Calculated properties

When Cu3MoCl9 in Cc, #9 is calculated with r2SCAN+rVV10, the Cu 3d PDOS at EF (states/eV/Cu atom) is 0.46, the Mo 4d PDOS at EF (states/eV/Mo atom) is 0.98 and the Cl 3p PDOS at EF (states/eV/Cl atom) is 0.16.

We ran DFT-r2SCAN on CuAu8Ge2 in C2/m, #12 and found that its Cu 3d PDOS at EF (states/eV/Cu atom) is 0.11, its Au 5d PDOS at EF (states/eV/Au atom) is 0.096, its Ge 4s PDOS at EF (states/eV/Ge atom) is 0.10 and its Ge 4p PDOS at EF (states/eV/Ge atom) is 0.48.

When nickel antimonide sulfide in Pmn21, #31 is calculated with DFT-r2SCAN, the Ni 3d PDOS at EF (states/eV/Ni atom) is 0.68, the Sb 5s PDOS at EF (states/eV/Sb atom) is 0.096, the Sb 5p PDOS at EF (states/eV/Sb atom) is 0.24 and the S 3p PDOS at EF (states/eV/S atom) is 0.22.

When ScZrN2 in P4/mmm is calculated with DFT-r2SCAN, the Sc 3d PDOS at EF (states/eV/Sc atom) is 0.29, the Zr 4d PDOS at EF (states/eV/Zr atom) is 0.40 and the N 2p PDOS at EF (states/eV/N atom) is 0.073.

When Ca2MgCu3Ga4 in P-4m2 is calculated with DFT-r2SCAN, the Ca 3d PDOS at EF (states/eV/Ca atom) is 0.40, the Cu 3d PDOS at EF (states/eV/Cu atom) is 0.11, the Ga 4s PDOS at EF (states/eV/Ga atom) is 0.049 and the Ga 4p PDOS at EF (states/eV/Ga atom) is 0.61.

When HfZrSbAs in P63mc, #186 is calculated with DFT-r2SCAN, the Hf 5d PDOS at EF (states/eV/Hf atom) is 0.40, the Zr 4d PDOS at EF (states/eV/Zr atom) is 0.51, the Sb 5s PDOS at EF (states/eV/Sb atom) is 0.005, the Sb 5p PDOS at EF (states/eV/Sb atom) is 0.035, the As 4s PDOS at EF (states/eV/As atom) is 0.001 and the As 4p PDOS at EF (states/eV/As atom) is 0.023.

We ran DFT-r2SCAN on Ti4W2Ga3C3 in C2/c and found that its Ti 3d PDOS at EF (states/eV/Ti atom) is 0.53, its W 5d PDOS at EF (states/eV/W atom) is 0.47, its Ga 4s PDOS at EF (states/eV/Ga atom) is 0.008, its Ga 4p PDOS at EF (states/eV/Ga atom) is 0.13 and its C 2p PDOS at EF (states/eV/C atom) is 0.051.

We ran DFT-r2SCAN on YMg3 in Pm-3m, #221 and found that its Y 4d PDOS at EF (states/eV/Y atom) is 2.56.